First-principles data

SrZrO$_3$ perovskite (1 Sc replacing Zr, 1 H interstitial, 8-f.u. cell) (lowest arrangement found, stress-free, space group P1, pseudocubic axes a ≤ b ≤ c) was studied in PBEsol on r²SCAN+rVV10 geometries (remark: not checked against measurements), where its ⟨Z*$_{aa}$⟩ of Sc equals 4.48 e, its avg. Sc Born effective charge (BEC, bb component) equals 4.58 e, its avg. Sc Born effective charge (BEC, cc component) equals 3.87 e, its ⟨Z*$_{aa}$⟩ of O equals -2.76 e, its avg. O Born effective charge (BEC, bb component) equals -2.75 e and its avg. O Born effective charge (BEC, cc component) equals -2.70 e.